Relaxed structures from a DFT study of an O vacancy near the interface of amorphous SiO2 on β-Ga2O3(-201)

They can include metastable forms and reference structures, such as a clean host or a free molecule. Learned potentials proposed many of the starting structures, and made any amorphous part.

A reaction's end (Ga60HO155Si33, net moment 1 μB), relaxed in r2SCAN:
249
Lattice="10.5862 0 0 0.3246 10.5813 0 0 0 27.0751" pbc="T T T"
Ga 4.083 6.848 0.311
Ga 7.983 0.605 0.377
Ga 10.259 2.891 0.647
Ga 1.751 4.769 0.693
O 9.779 1.105 0.832
O 3.505 5.173 0.848
O 5.812 7.185 0.899
O 8.037 9.407 0.904
O 8.948 6.526 1.046
O 1.424 3.031 1.12
O 2.048 0.332 1.236
Ga 6.364 8.849 1.33
O 10.735 8.886 1.268
O 6.937 1.651 1.421
O 3.021 8.015 1.385
O 4.112 2.386 1.486
O 6.291 4.481 1.46
O 5.128 10.124 1.537
O 9.068 3.86 1.582
O 0.825 5.988 1.686
Ga 4.554 4.098 2.221
Ga 0.151 0.085 2.284
Ga 7.439 3.246 2.317
Ga 6.584 6.112 2.324
Ga 9.025 8.474 2.286
Ga 5.313 1.222 2.354
Ga 2.47 2.105 2.418
Ga 1.47 7.552 2.436
Ga 3.52 9.616 2.431
Ga 9.689 5.467 2.537
O 7.198 8.001 2.978
O 0.785 1.533 3.319
O 1.702 9.32 3.334
O 9.524 10.063 3.272
O 2.978 3.687 3.407
O 5.078 5.686 3.384
O 10.038 7.292 3.417
O 3.485 0.752 3.47
O 5.782 2.882 3.466
O 7.952 5.315 3.451
O 6.367 0.103 3.645
O 8.531 2.284 3.664
O 10.718 4.388 3.735
O 4.539 8.542 3.68
O 2.32 6.54 3.79
Ga 8.033 0.612 4.181
Ga 10.227 2.691 4.209
Ga 1.844 4.825 4.244
Ga 4.046 6.875 4.269
Ga 6.197 9.046 4.268
Ga 1.548 9.431 5.233
Ga 3.421 0.945 5.316
Ga 5.601 3.089 5.275
Ga 7.78 5.233 5.297
Ga 9.943 7.328 5.289
O 5.105 1.415 5.882
O 7.291 3.561 5.873
O 9.47 5.656 5.895
O 1.036 7.777 5.857
O 3.225 9.845 5.852
O 0.061 0.051 6.012
O 6.588 6.429 6.018
O 8.733 8.523 5.989
O 7.898 0.726 6.058
O 2.266 2.156 6.082
O 10.102 2.822 6.079
O 4.445 4.268 6.082
O 1.687 4.924 6.106
O 3.857 7.037 6.11
O 6.024 9.173 6.089
Ga 9.4 10.05 7.038
Ga 6.108 0.371 7.13
Ga 0.71 1.571 7.088
Ga 8.312 2.47 7.08
Ga 2.906 3.679 7.124
Ga 10.518 4.554 7.112
Ga 5.064 5.8 7.105
Ga 2.094 6.675 7.088
Ga 7.211 7.933 7.104
Ga 4.245 8.809 7.122
O 9.514 1.23 8.088
O 3.289 5.424 8.123
O 0.549 6.09 8.131
O 5.461 7.557 8.096
O 2.696 8.209 8.113
O 7.63 9.687 8.082
O 4.869 10.363 8.12
O 6.791 1.886 8.18
O 1.118 3.325 8.161
O 8.966 3.956 8.177
O 10.424 8.965 8.247
O 1.718 0.502 8.322
O 6.113 4.732 8.321
O 8.262 6.828 8.292
O 3.936 2.623 8.379
Ga 9.955 7.292 8.829
Ga 7.791 5.16 8.911
Ga 1.527 9.405 8.855
Ga 3.395 0.955 8.977
Ga 5.613 3.076 8.973
Ga 9.367 1.361 9.931
Ga 0.976 3.442 10.038
Ga 3.146 5.544 9.977
Ga 5.288 7.689 9.958
Ga 7.448 9.838 9.95
O 7.012 8.11 10.406
O 9.172 10.267 10.405
O 4.842 5.985 10.472
O 0.435 1.788 10.585
O 2.657 3.894 10.615
O 9.842 7.33 10.682
O 4.204 8.943 10.674
O 1.338 9.449 10.691
O 5.998 0.386 10.818
O 3.173 1.162 10.791
O 5.635 3.255 10.831
O 7.683 5.217 10.784
O 2.04 6.792 10.75
O 10.377 4.593 10.926
O 8.338 2.304 11.268
Ga 8.006 7.06 11.604
Ga 10.244 9.195 11.604
Ga 0.513 6.199 11.689
Ga 2.712 8.389 11.733
Ga 5.765 4.942 11.803
Ga 1.514 0.715 11.901
Ga 6.451 1.855 11.977
Ga 3.576 2.818 12.012
Ga 8.794 4.154 11.989
Ga 4.689 10.469 11.954
O 8.674 8.671 12.465
O 6.405 6.491 12.627
O 10.409 0.183 12.651
O 2.964 10.018 12.69
O 4.79 1.604 12.791
O 4.228 4.437 12.845
O 0.738 7.889 12.822
Ga 9.153 1.426 12.935
O 1.96 2.32 12.927
O 9.019 5.98 12.938
O 1.451 5.173 13.001
O 3.684 7.3 12.974
O 7.03 3.719 13.166
O 5.726 9.391 13.182
O 9.718 3.122 13.35
O 7.509 0.764 13.353
Ga 7.504 9.531 13.547
Ga 3.122 5.711 13.586
Ga 0.877 3.555 13.729
Ga 5.412 7.65 13.699
Si 8.467 6.606 14.418
Si 0.613 7.915 14.457
O 7.419 7.865 14.53
Si 7.053 3.903 14.823
O 0.917 9.412 14.947
O 1.719 6.872 15.033
O 9.828 7.266 15.04
O 7.884 5.274 15.164
O 0.781 4.203 15.441
O 4.835 7.224 15.369
O 7.685 2.573 15.524
O 5.567 4.061 15.475
O 9.322 0.477 15.636
O 3.174 5.153 15.671
Si 1.543 5.512 15.941
Si 0.549 10.502 16.076
O 1.22 1.204 16.24
O 3.407 2.74 16.345
Si 8.112 1.284 16.397
Si 4.253 4.111 16.388
Si 4.855 8.017 16.732
O 6.869 0.307 16.796
O 3.91 9.361 16.811
O 6.385 8.449 17.116
Si 2.244 2.03 17.217
O 0.952 5.999 17.335
O 0.564 9.648 17.433
O 8.774 1.722 17.802
O 4.538 4.574 17.923
Si 6.769 9.777 17.943
O 4.239 7.131 17.962
O 3.035 1.038 18.189
O 1.533 3.101 18.215
O 7.863 4.102 18.19
Si 3.828 10.094 18.268
O 9.133 6.332 18.651
Si 10.759 6.295 18.721
Si 4.853 5.917 18.817
O 5.388 10.114 18.787
Si 8.119 2.674 18.941
O 6.448 6.183 18.924
Si 1.01 9.251 18.933
O 8.034 9.52 18.937
Si 7.859 5.441 19.105
O 2.609 9.427 19.139
O 0.676 7.712 19.257
O 6.656 2.086 19.464
H 10.02 2.889 19.597
Si 0.787 3.507 19.608
O 0.629 5.115 19.713
O 10.57 10.141 19.84
Si 9.004 9.829 20.21
O 4.206 5.901 20.304
O 7.96 4.944 20.647
O 8.072 0.513 20.987
Si 6.796 1.5 20.991
O 1.454 3.07 20.997
O 9.058 8.599 21.267
O 5.454 0.692 21.372
O 3.253 10.21 21.753
Si 4.355 5.597 21.909
O 7.205 2.704 21.994
Si 7.269 4.323 21.985
O 3.547 2.25 22.121
O 5.725 4.766 22.081
Si 4.071 0.741 22.198
Si 2.353 3.302 22.316
O 3.038 4.761 22.361
O 0.816 8.745 22.554
Si 9.747 8.656 22.742
Si 2.104 9.714 22.849
O 4.469 6.873 22.904
O 8.207 4.857 23.18
O 1.142 0.531 23.314
O 9.213 7.335 23.52
O 9.217 10.017 23.474
O 1.463 3.044 23.672
O 4.412 0.513 23.76
Si 8.21 6.184 24.114
O 3 9.122 24.054
O 6.669 6.584 24.259
Si 0.912 1.691 24.389
Si 5.172 7.163 24.37
O 5.496 8.747 24.616
O 9.919 1.586 24.75
Si 4.336 9.841 24.675
Si 8.962 0.24 24.88
O 8.697 5.785 25.585
O 4.231 6.683 25.579
O 7.655 0.741 25.658
O 1.683 1.416 25.804
O 9.865 9.668 25.886
O 4.045 10.386 26.171
O 10.787 7.221 26.298
O 1.739 9.385 26.333
Si 2.226 0.153 26.683
O 10.696 4.626 26.706
Si 0.318 8.771 26.69
Si 9.76 6.026 26.755

A reaction's end (Ga60O155Si33), relaxed in r2SCAN:
248
Lattice="10.5862 0 0 0.3246 10.5813 0 0 0 27.0751" pbc="T T T"
Ga 4.112 6.875 0.309
Ga 8.012 0.604 0.384
Ga 10.278 2.904 0.654
Ga 1.771 4.785 0.684
O 9.801 1.119 0.845
O 3.529 5.189 0.815
O 5.841 7.192 0.909
O 8.068 9.404 0.904
O 1.453 3.037 1.087
O 8.973 6.548 1.072
O 2.105 0.338 1.197
Ga 6.393 8.856 1.343
O 10.783 8.889 1.276
O 6.961 1.654 1.42
O 3.051 8.014 1.407
O 4.14 2.397 1.475
O 6.314 4.488 1.464
O 5.151 10.13 1.524
O 9.087 3.871 1.592
O 0.85 5.988 1.7
Ga 4.572 4.109 2.212
Ga 0.168 0.086 2.284
Ga 5.334 1.228 2.349
Ga 7.457 3.249 2.323
Ga 6.603 6.118 2.333
Ga 9.052 8.465 2.282
Ga 2.494 2.108 2.39
Ga 1.493 7.557 2.447
Ga 3.543 9.625 2.426
Ga 9.71 5.47 2.554
O 7.22 8.007 2.989
O 0.808 1.541 3.3
O 1.724 9.332 3.338
O 9.543 10.061 3.27
O 2.991 3.697 3.385
O 5.09 5.693 3.384
O 10.06 7.294 3.429
O 3.503 0.761 3.461
O 5.799 2.884 3.466
O 7.968 5.319 3.461
O 6.384 0.105 3.643
O 8.551 2.282 3.667
O 0.151 4.385 3.744
O 4.559 8.552 3.684
O 2.335 6.546 3.804
Ga 8.051 0.609 4.183
Ga 10.248 2.687 4.211
Ga 1.864 4.826 4.246
Ga 4.063 6.885 4.273
Ga 6.216 9.051 4.276
Ga 1.554 9.431 5.236
Ga 3.425 0.944 5.31
Ga 5.607 3.086 5.276
Ga 7.785 5.231 5.306
Ga 9.948 7.328 5.299
O 5.108 1.412 5.883
O 7.296 3.558 5.877
O 9.476 5.655 5.902
O 1.041 7.779 5.865
O 3.23 9.846 5.854
O 0.062 0.048 6.015
O 6.59 6.425 6.026
O 8.733 8.52 5.997
O 7.9 0.721 6.06
O 2.267 2.151 6.082
O 10.107 2.816 6.082
O 4.447 4.263 6.083
O 1.693 4.92 6.108
O 3.863 7.037 6.115
O 6.027 9.172 6.096
Ga 9.4 10.046 7.046
Ga 6.107 0.367 7.136
Ga 0.711 1.566 7.093
Ga 8.313 2.464 7.084
Ga 2.907 3.673 7.127
Ga 10.521 4.549 7.116
Ga 5.064 5.796 7.11
Ga 2.095 6.672 7.092
Ga 7.209 7.929 7.114
Ga 4.244 8.807 7.128
O 9.51 1.223 8.095
O 3.287 5.418 8.126
O 0.549 6.085 8.137
O 5.458 7.553 8.103
O 2.695 8.205 8.12
O 7.626 9.683 8.091
O 4.867 10.36 8.129
O 6.789 1.882 8.185
O 1.115 3.317 8.165
O 8.965 3.952 8.181
O 1.713 0.492 8.329
O 6.109 4.724 8.327
O 8.258 6.82 8.3
O 10.42 8.957 8.256
O 3.932 2.617 8.385
Ga 9.949 7.283 8.838
Ga 7.787 5.151 8.919
Ga 1.523 9.396 8.867
Ga 3.389 0.949 8.985
Ga 5.608 3.069 8.981
Ga 9.349 1.349 9.938
Ga 0.958 3.429 10.042
Ga 3.13 5.533 9.98
Ga 5.273 7.68 9.964
Ga 7.428 9.832 9.961
O 6.996 8.102 10.416
O 9.153 10.256 10.417
O 4.824 5.976 10.477
O 0.417 1.775 10.59
O 2.636 3.886 10.621
O 9.822 7.312 10.692
O 4.186 8.929 10.687
O 1.32 9.43 10.702
O 5.977 0.382 10.828
O 3.151 1.152 10.798
O 5.615 3.247 10.84
O 7.663 5.203 10.793
O 2.029 6.779 10.762
O 10.36 4.58 10.935
O 8.318 2.297 11.273
Ga 7.982 7.044 11.616
Ga 10.223 9.178 11.614
Ga 0.501 6.184 11.693
Ga 2.697 8.375 11.748
Ga 5.736 4.932 11.811
Ga 1.491 0.704 11.913
Ga 6.423 1.853 11.999
Ga 3.547 2.808 12.021
Ga 8.774 4.14 11.996
Ga 4.668 10.46 11.962
O 8.654 8.653 12.477
O 6.372 6.479 12.637
O 10.384 0.17 12.656
O 2.942 10.007 12.699
O 4.758 1.593 12.802
O 0.695 7.857 12.834
Ga 9.126 1.412 12.936
O 1.931 2.311 12.937
O 4.201 4.427 12.851
O 1.423 5.161 13.02
O 8.963 5.945 12.957
O 3.653 7.289 13.006
O 6.976 3.67 13.194
O 5.704 9.383 13.188
O 7.48 0.755 13.356
O 9.688 3.106 13.36
Ga 3.095 5.692 13.606
Ga 7.483 9.521 13.552
Ga 0.846 3.543 13.745
Ga 5.386 7.645 13.718
Si 8.397 6.57 14.431
Si 0.543 7.877 14.466
O 7.38 7.855 14.537
Si 6.977 3.856 14.852
O 0.835 9.378 14.947
O 1.66 6.866 15.069
O 9.769 7.208 15.054
O 7.767 5.257 15.177
O 4.829 7.249 15.403
O 5.476 3.941 15.508
O 0.725 4.195 15.457
O 7.671 2.568 15.578
O 3.129 5.152 15.649
O 9.209 0.371 15.651
Si 1.489 5.502 15.959
Si 0.444 10.421 16.108
O 1.111 1.119 16.294
O 3.178 2.782 16.423
Si 4.147 4.07 16.401
Si 8.122 1.298 16.467
Si 4.85 8.05 16.761
O 3.886 9.381 16.841
O 6.855 0.426 16.997
O 6.369 8.529 17.15
Si 2.063 1.995 17.299
O 0.923 5.949 17.381
O 0.47 9.523 17.444
O 9.018 1.727 17.743
O 4.438 4.553 17.924
O 4.25 7.142 17.982
Si 6.721 9.825 18.043
O 2.974 1.056 18.224
O 8.225 4.153 18.197
O 1.217 2.926 18.329
Si 3.772 10.113 18.295
Si 10.695 6.282 18.746
O 9.079 6.509 18.689
Si 4.846 5.887 18.787
O 6.452 6.058 18.779
Si 8.704 2.777 18.933
Si 0.963 9.188 18.948
O 5.319 10.141 18.854
Si 7.901 5.464 19.092
O 2.551 9.428 19.138
O 7.947 9.535 19.073
O 0.727 7.64 19.324
O 7.304 2.24 19.624
Si 0.355 3.393 19.651
O 0.361 5.021 19.709
O 10.524 10.091 19.848
O 4.277 5.894 20.299
Si 8.981 9.78 20.301
O 7.904 4.962 20.641
Si 6.996 1.574 21.079
O 1.065 3.03 21.062
O 8.11 0.424 21.187
O 5.504 0.955 21.254
O 9.084 8.524 21.319
O 3.326 10.23 21.666
O 3.377 2.261 21.89
Si 4.329 5.539 21.895
Si 7.271 4.357 22.02
Si 4.092 0.842 22.06
O 7.351 2.741 22.136
O 5.689 4.681 22.118
Si 2.192 3.3 22.209
O 2.941 4.74 22.207
O 0.879 8.761 22.504
Si 9.824 8.633 22.767
Si 2.151 9.768 22.759
O 4.446 6.803 22.908
O 1.158 0.583 23.199
O 8.22 4.941 23.178
O 9.292 9.98 23.511
O 4.429 0.631 23.635
O 9.319 7.333 23.59
O 1.476 3.063 23.67
O 3.025 9.223 23.996
Si 8.237 6.237 24.142
O 6.701 6.672 24.24
Si 0.933 1.687 24.342
Si 5.19 7.224 24.323
O 5.516 8.826 24.429
Si 4.382 9.943 24.562
O 9.946 1.587 24.722
Si 9.015 0.235 24.893
O 8.677 5.814 25.624
O 4.279 6.809 25.577
O 7.696 0.718 25.661
O 1.704 1.365 25.746
O 9.961 9.711 25.923
O 4.118 10.435 26.086
O 10.807 7.226 26.309
O 1.839 9.331 26.342
Si 2.294 0.135 26.643
O 10.7 4.643 26.713
Si 0.392 8.771 26.701
Si 9.769 6.043 26.771

A reaction's end (Ga60HO155Si33, net moment 1 μB), relaxed in HSE06:
249
Lattice="10.5862 0 0 0.3246 10.5813 0 0 0 27.0751" pbc="T T T"
Ga 4.112 6.869 0.311
Ga 8.006 0.607 0.379
Ga 10.268 2.913 0.669
Ga 1.761 4.789 0.691
O 9.787 1.132 0.849
O 3.515 5.194 0.82
O 5.831 7.198 0.926
O 8.057 9.416 0.916
O 1.442 3.044 1.091
O 8.976 6.557 1.071
O 2.101 0.341 1.192
Ga 6.388 8.859 1.35
O 10.782 8.898 1.281
O 6.952 1.658 1.413
O 3.046 8.02 1.399
O 4.131 2.403 1.486
O 6.301 4.494 1.479
O 5.147 10.132 1.534
O 9.076 3.88 1.599
O 0.841 5.996 1.702
Ga 4.561 4.113 2.216
Ga 0.155 0.094 2.285
Ga 5.328 1.234 2.344
Ga 7.445 3.249 2.314
Ga 6.586 6.122 2.347
Ga 9.042 8.477 2.29
Ga 2.484 2.115 2.393
Ga 1.493 7.564 2.44
Ga 3.533 9.633 2.422
Ga 9.697 5.483 2.555
O 7.207 8.023 2.992
O 0.792 1.552 3.292
O 1.715 9.336 3.337
O 9.533 10.073 3.269
O 2.975 3.708 3.38
O 5.074 5.701 3.387
O 10.043 7.303 3.431
O 3.484 0.766 3.463
O 5.791 2.887 3.467
O 7.958 5.342 3.466
O 6.375 0.115 3.644
O 8.542 2.287 3.663
O 0.141 4.393 3.741
O 4.546 8.558 3.683
O 2.326 6.552 3.8
Ga 8.041 0.618 4.182
Ga 10.236 2.697 4.207
Ga 1.851 4.835 4.242
Ga 4.05 6.894 4.272
Ga 6.198 9.066 4.272
Ga 1.552 9.428 5.236
Ga 3.421 0.942 5.311
Ga 5.607 3.082 5.277
Ga 7.783 5.232 5.308
Ga 9.944 7.328 5.3
O 3.227 9.845 5.849
O 5.104 1.408 5.878
O 7.294 3.557 5.87
O 9.473 5.655 5.896
O 1.038 7.778 5.858
O 0.065 0.041 6.023
O 6.592 6.418 6.04
O 8.736 8.515 6.01
O 7.902 0.72 6.058
O 2.27 2.144 6.094
O 10.107 2.813 6.078
O 4.451 4.254 6.093
O 1.692 4.918 6.105
O 3.86 7.033 6.114
O 6.026 9.169 6.093
Ga 9.397 10.046 7.044
Ga 6.1 0.367 7.137
Ga 0.707 1.565 7.09
Ga 8.308 2.465 7.082
Ga 2.905 3.673 7.125
Ga 10.517 4.55 7.113
Ga 5.061 5.794 7.108
Ga 2.091 6.672 7.09
Ga 7.206 7.93 7.113
Ga 4.239 8.808 7.128
O 9.502 1.227 8.095
O 3.28 5.419 8.125
O 0.541 6.092 8.124
O 5.451 7.556 8.101
O 2.685 8.21 8.108
O 7.616 9.687 8.091
O 4.855 10.366 8.118
O 6.778 1.887 8.169
O 1.107 3.321 8.164
O 8.956 3.959 8.165
O 1.705 0.493 8.331
O 6.105 4.727 8.331
O 8.255 6.822 8.302
O 10.415 8.958 8.258
O 3.928 2.62 8.39
Ga 9.945 7.284 8.835
Ga 7.783 5.154 8.914
Ga 1.516 9.396 8.864
Ga 3.38 0.953 8.979
Ga 5.605 3.071 8.977
Ga 9.356 1.337 9.938
Ga 0.959 3.424 10.04
Ga 3.134 5.524 9.978
Ga 5.277 7.671 9.962
Ga 7.432 9.822 9.961
O 6.997 8.093 10.411
O 9.156 10.248 10.412
O 4.824 5.971 10.475
O 0.42 1.772 10.585
O 2.635 3.88 10.618
O 9.828 7.302 10.688
O 4.194 8.915 10.691
O 1.32 9.412 10.698
O 5.986 0.369 10.832
O 3.15 1.145 10.793
O 5.633 3.244 10.834
O 7.671 5.199 10.788
O 2.039 6.767 10.773
O 10.368 4.574 10.94
O 8.325 2.289 11.269
Ga 7.981 7.036 11.613
Ga 10.226 9.17 11.612
Ga 0.505 6.181 11.69
Ga 2.705 8.368 11.745
Ga 5.734 4.925 11.809
Ga 1.492 0.701 11.912
Ga 6.423 1.845 11.992
Ga 3.54 2.799 12.021
Ga 8.778 4.136 11.989
Ga 4.668 10.453 11.957
O 8.649 8.647 12.462
O 10.382 0.17 12.64
O 6.368 6.473 12.633
O 2.942 10.002 12.686
O 4.756 1.588 12.785
O 4.196 4.42 12.839
O 0.685 7.851 12.838
Ga 9.123 1.41 12.923
O 1.927 2.31 12.931
O 1.42 5.158 13.023
O 8.954 5.94 12.953
O 3.652 7.282 13.016
O 6.975 3.661 13.198
O 5.702 9.374 13.183
O 7.485 0.745 13.346
O 9.69 3.099 13.348
Ga 7.48 9.514 13.534
Ga 3.093 5.683 13.598
Ga 0.841 3.541 13.74
Ga 5.386 7.64 13.721
Si 8.39 6.564 14.421
Si 0.531 7.87 14.468
O 7.382 7.851 14.523
Si 6.975 3.852 14.851
O 9.76 7.197 15.047
O 0.811 9.371 14.955
O 1.648 6.863 15.069
O 7.763 5.253 15.17
O 0.736 4.19 15.45
O 4.842 7.261 15.412
O 5.476 3.947 15.508
O 7.663 2.569 15.588
O 3.128 5.157 15.648
O 9.216 0.389 15.668
Si 1.486 5.499 15.954
Si 0.446 10.428 16.111
O 1.128 1.114 16.286
O 3.191 2.79 16.425
Si 4.152 4.081 16.402
Si 8.128 1.311 16.485
Si 4.865 8.055 16.77
O 3.891 9.374 16.851
O 6.87 0.436 17.024
O 6.381 8.543 17.15
Si 2.077 1.993 17.288
O 0.913 5.942 17.373
O 0.473 9.542 17.451
O 9.027 1.745 17.753
O 4.45 4.567 17.922
O 4.283 7.149 17.997
Si 6.725 9.83 18.055
O 2.989 1.056 18.21
O 8.238 4.153 18.225
O 1.228 2.92 18.313
Si 3.775 10.113 18.297
Si 10.704 6.281 18.745
O 9.088 6.503 18.719
Si 4.86 5.888 18.8
O 6.465 6.046 18.819
Si 0.96 9.195 18.95
O 5.319 10.138 18.855
Si 8.73 2.782 18.953
Si 7.915 5.457 19.124
O 2.545 9.446 19.142
O 7.938 9.53 19.093
O 0.739 7.643 19.306
Si 0.391 3.397 19.641
O 7.344 2.236 19.656
O 0.387 5.022 19.702
O 10.511 10.081 19.852
O 4.277 5.893 20.306
Si 8.973 9.771 20.317
O 7.924 4.94 20.667
O 1.149 3.041 21.024
Si 6.991 1.564 21.094
O 8.09 0.401 21.214
O 5.5 0.942 21.244
O 9.095 8.518 21.332
O 3.332 10.23 21.679
O 3.408 2.259 21.936
Si 4.339 5.551 21.902
Si 7.27 4.349 22.039
Si 4.106 0.831 22.074
O 5.7 4.706 22.123
H 9.705 2.331 22.176
O 7.294 2.733 22.161
Si 2.222 3.302 22.215
O 2.963 4.743 22.229
O 0.892 8.758 22.514
Si 9.838 8.622 22.775
Si 2.164 9.762 22.77
O 4.458 6.813 22.915
O 1.176 0.574 23.215
O 8.221 4.921 23.199
O 9.311 9.963 23.527
O 4.461 0.602 23.638
O 9.334 7.314 23.584
O 1.471 3.061 23.657
O 3.041 9.211 24
Si 8.248 6.229 24.146
O 6.717 6.674 24.234
Si 0.943 1.686 24.343
Si 5.203 7.214 24.333
O 5.522 8.812 24.467
Si 4.392 9.931 24.572
O 9.962 1.569 24.738
Si 9.02 0.227 24.901
O 8.687 5.824 25.629
O 4.3 6.782 25.581
O 7.702 0.725 25.655
O 1.722 1.381 25.743
O 9.939 9.706 25.946
O 4.113 10.435 26.087
O 0.227 7.233 26.318
O 1.821 9.353 26.333
Si 2.291 0.146 26.641
O 10.695 4.651 26.723
Si 0.387 8.778 26.71
Si 9.775 6.052 26.779
